First-principles data

compound, space group, system, theory, remark, result
quartz-type GeO₂, -, interstitial Cu, r²SCAN with HSE06 band edges, a lower state may be missing; an unsure finite-size correction, zero-phonon line for electron capture in charge state +2 3.51 eV; reorganisation energy λ for electron capture by a centre of charge +2 1.37 eV; mean energy of the phonons coupled to electron capture by a center of charge +2 45 meV; lower-bound Huang-Rhys factor for capture of an electron by the defect with charge +2 30.4; classical ΔE_b for nonradiative electron capture at charge +2 0.83 eV; photoluminescence linewidth at 300 K for recombination of a conduction-band electron with the defect in charge state +2 0.70 eV
pristine Cu(100), -, "O atom (in ClMoO2; bonded to Mo, and to Cu of the surface) of reacted MoO2Cl2 (split into ClMoO2 (on Cu) and Cl (on Cu)), coverage = 0.99/nm2", PBEsol ΔSCF on r²SCAN+rVV10 geometries, "its lab check passed, but had no case like this; other products may be lower", BE(O 1s) relative to the Fermi edge with single-line experimental calibration 530.43 eV
Mo, "Im-3m, #229", "interstitial He, energetically preferred site, He with 4 neighboring Mo", DFT-r2SCAN, -, partial charge on helium from Bader analysis -0.19 e; helium atomic volume V from Bader partitioning 3.4 Å^3
the gas-phase ion-pair formation e⁻ + CH3CF3 → CF3CH2⁺ (rearranged) + H⁻ + e⁻, -, "parent molecule: 1,1,1-trifluoroethane", B2GP-PLYP-D3(BJ)//ωB97X-D3(BJ), not checked against measurements, thermochemical threshold E_th(0 K) 12.89 eV
single W atom on freestanding monolayer h-BN with a tetravacancy (one N and its three nearest neighbours missing), -, in its adsorbed configuration, r²SCAN+rVV10, -, atoms-in-molecules (AIM) charge on W 2.15 e; Hirshfeld moment on W 1.28 μB; M_tot 0 μB; shortest W–N distance d_min 1.98 angstrom; shortest W–B distance d_min 2.54 angstrom
4H-SiC, "P6₃mc, #186", "Hf dopant on a C site, 4H, C h-site, q = 0, off-site relaxed Hf, akin to an interstitial plus adjacent vacancy, n_def = 1 × 10^20 cm^-3, directional average", r²SCAN + T-matrix and Boltzmann transport, this method missed its lab check, LTC at 300 K with the defect modelled solely by its mass difference ΔM 135 W m⁻¹ K⁻¹; phonon thermal conductivity at 300 K with defect-induced force-constant changes but no mass difference 160 W m⁻¹ K⁻¹
zinc-blende SiGe, F-43m, "B on Ge's site next to interstitial H, an ordered alloy, charge -1, spin 1/2, about C3v symmetry, nucleus: Si with 4 Ge at 2.39 to 2.41 Å, 3.71 Å from the atom with the most spin, mean of 3 alike", DFT-HSE06, this charge is never the stable one; probably depends on the cell's size; the isotropic part lacks core polarization, weakest principal silicon-29 hyperfine coupling -31.7 MHz; intermediate-magnitude principal value of the ²⁹Si hyperfine tensor -34.1 MHz; ²⁹Si principal hyperfine coupling constant of largest magnitude -36.6 MHz
wurtzite AlN with 4.17% Ga and 4.17% Lu on the cation sublattice, -, "unstressed, disorder represented by a single Al₄₄Ga₂Lu₂N₄₈ quasirandom cell", DFT-PBEsol, the same calculation in r2SCAN+rVV10 missed its lab check, kt2 (electromechanical coupling) 7.9 %
gaseous Mo(C4H6), -, name: (butadiene)molybdenum, r²SCAN-D4//ωB97X-D3(BJ), a ground state's spin is unsure, E_elec(S = 2) − E_elec(S = 1) -0.14 eV
ScCu₂Si₂, "I4/mmm, #139", -, r²SCAN + spin-orbit coupling, not checked against measurements, Fermi surface area (both spin channels included) 16.6 Å⁻²; Fermi velocity averaged over the Fermi surface 7.73 ×10⁵ m/s; DOS at E_F 0.202 states/(eV atom)
cubic BAs, -, "interstitial Al, 1×10²⁰ cm⁻³ of defects in the +1 charge state, neglecting phonon-carrier scattering", PBEsol (partly with r²SCAN force constants) + T-matrix and Boltzmann transport, "the same calculation in r2SCAN missed its lab check on dopants that give free carriers; rough, as its electronic state depends on the k-points; the force constants are rough", phonon thermal conductivity at 300 K with mean free paths limited to 20 nm by boundary scattering 15.4 W m⁻¹ K⁻¹; phonon thermal conductivity at 300 K with mean free paths limited to 100 nm by boundary scattering 34.2 W m⁻¹ K⁻¹; phonon thermal conductivity at 300 K with mean free paths limited to 1000 nm by boundary scattering 63.5 W m⁻¹ K⁻¹
freestanding HfO₂ thin film with (111) surfaces and 5 cation layers derived from the cubic P-43m structure, -, "at -3% biaxial strain, bare, held to its symmetry", r²SCAN+rVV10, not checked against measurements, relative energy of the identically strained bulk counterpart (unstrained monoclinic P21/c bulk taken as zero) 200.2 meV per cation
oxygen–chromium neutral-atom pair in isolation, -, lowest electronic state identified, scalar-relativistic r²SCAN, -, energy of the highest occupied orbital at an internuclear distance of 0.9 Å -2.71 eV; energy of the highest occupied orbital at an internuclear distance of 1 Å -2.92 eV; energy of the highest occupied orbital at an internuclear distance of 1.1 Å -3.40 eV; energy of the highest occupied orbital at an internuclear distance of 1.2 Å -3.43 eV; energy of the highest occupied orbital at an internuclear distance of 1.3 Å -3.78 eV; energy of the highest occupied orbital at an internuclear distance of 1.4 Å -4.16 eV
[VO(H₂O)₅]2+ in water, -, S = 1/2 state in an octahedral environment, ωB97M-V/SMD//B3LYP-D4 with no outer waters, -, HOMO energy -10.952 eV; lowest unoccupied molecular orbital (LUMO) energy (state may be diffuse) -0.241 eV; continuum-model energy of solvation -1002.0 kJ mol⁻¹; electric dipole moment with respect to the center of mass 12.25 D
O-site vacancy in 1:1 In:Ga amorphous oxide (cation atomic ratio), -, "180-atom model no. 7, E_F = E_CBM, chemical potential from ½O₂", DFT-HSE06, a learned potential made the glass; not checked against measurements, minimum formation energy among the sites for charge 0 2.28 eV
amorphous Si3N4 with 4.3 NH2 and 4.3 NH per nm², -, "reaction N-H* + Hf(MeCp)2Me(OMe) → N-Hf(MeCp)2Me* + MeOH (Hf(MeCp)2Me(OMe) = methoxo(methyl)bis(methylcyclopentadienyl)hafnium), 1.16 nm² cell, gas at 10 Pa", transition-state theory on ωB97M-V//r²SCAN+rVV10, r2SCAN+rVV10 missed its lab check on sticking probabilities; its edge-sharing tetrahedra may be unusually reactive; one patch of a glass that a learned potential made; the slab has a lower form, "log10(net TOF / s⁻¹) at 150 °C, without competing reactions -3.2; log10(net TOF / s⁻¹) at 250 °C, without competing reactions -3.6; log10(net TOF / s⁻¹) at 350 °C, without competing reactions -3.8; log10(net TOF / s⁻¹) at 450 °C, without competing reactions -4.0"
low-density non-crystalline InGaZnO₄ (mass density 5.24 g/cm³), -, "96 O atoms, pristine structure from quench run 3", LAK on r²SCAN geometries, such values missed their lab check; a learned potential made the glass, mean absolute ¹⁷O NQCC (C_Q) over all O nuclei 3.72 MHz; mean absolute ¹⁷O C_Q of the 63 OM3 sites (M = metal) 4.33 MHz; mean absolute ¹⁷O C_Q of the 32 OM4 sites (M = metal) 2.47 MHz
gaseous MgClBr, -, name: bromochloromagnesium, binary-encounter-Bethe (BEB) theory on Hartree-Fock orbitals with an ωB97M-V threshold, not checked against measurements, total ionisation cross section σ_ion for 100 eV electrons 9.13 Å²; total ionisation cross section σ_ion for 200 eV electrons 6.77 Å²; total ionisation cross section σ_ion for 500 eV electrons 3.76 Å²; total ionisation cross section σ_ion for 1000 eV electrons 2.23 Å²
N vacancy close to the Si(111)/Si₃N₄ interface, -, "site in the amorphous Si₃N₄ film, 5.1 Å off interface 2, CN = 3 (Si)", DFT-HSE06, one site in one model; not converged with the cell's size; this method missed its lab check, effective correlation energy U_eff at charge state 0 -1.28 eV
Si at the coincidence interface of Ru(0001) with Si-terminated 3C-SiC(111), -, "1 solute per 0.76 nm², 4:3 surface unit cell match, twist angle 30°, SiC strain 1.4% and 1.4%", DFT-PBEsol, "the same calculation in r2SCAN missed its lab check; an idealized interface, with no sites tried inside the SiC", "Rice-Wang strengthening energy per solute atom (positive = strengthening, negative = embrittling), solute remaining on the Ru surface -0.78 eV"
the reaction CHCHCHCHC* + O* → CCHCHCHC* + OH* on Ir(111), -, -, harmonic transition-state theory on optB88-vdW//rev-vdW-DF2, the same calculation in rev-vdW-DF2 missed its lab check on barriers; a much lower path may exist, "log10 of the forward rate constant in site⁻¹ s⁻¹ at 200 °C and unit coverages -1.3; log10 of the forward rate constant in site⁻¹ s⁻¹ at 300 °C and unit coverages 1.3; log10 of the forward rate constant in site⁻¹ s⁻¹ at 400 °C and unit coverages 3.1; common logarithm of the rate constant of the back reaction in s⁻¹ per site, at 300 °C and unit coverages 0.3"
amorphous phase of In-Ga-Zn-O with 1:1:2 cation stoichiometry, -, "Zn atom (with a share of the trapped electrons; neighbours O at 2.01, 2.15 and 2.22 Å; nearest metal Ga at 2.45 Å; 1.81 Å from the defect) at an O vacancy (charge 0; the missing O was bonded to 1 In, 1 Ga and 2 Zn; nearest metals Zn at 1.8 Å, Ga at 2.1 Å, In at 2.5 Å, Zn at 2.6 Å and Zn at 2.9 Å)", HSE06 on r²SCAN geometries, such values missed their lab check; a learned potential made the glass, zinc-67 quadrupolar coupling C_Q 40.0 MHz; quadrupolar asymmetry parameter η_Q 0.31
wurtzite AlN, P63mc, "B on Al's site next to a vacancy of Al, in the lowest form on its migration path", DFT-PBEsol, a rival form or path lies close; not checked against measurements, "min eig(P_ij), elastic dipole tensor, q = -3, E_F − E_VBM = 0 (positive for expansion) -27.7 eV; P_2 (principal elastic dipole components ordered P_1 ≤ P_2 ≤ P_3, positive = expansive), q = -3, E_F = E_VBM 6.0 eV; highest principal component of the elastic dipole tensor, P_max (charge state -3, Fermi level at the valence band maximum, positive for expansion of the host) 11.9 eV"
substitutional Ti at a lattice site 0.7 Å below the stepped Rh(211) surface, -, -, r²SCAN+rVV10 on rescaled rev-vdW-DF2 geometries, the same calculation in rev-vdW-DF2 missed its lab check on pure metals; the slab may have a lower magnetic state, "E_f(Ti_Rh) with respect to solid Ti and Rh -2.62 eV; impurity segregation energy, E(this site) − E(same site type 4.5 Å deep) -0.25 eV"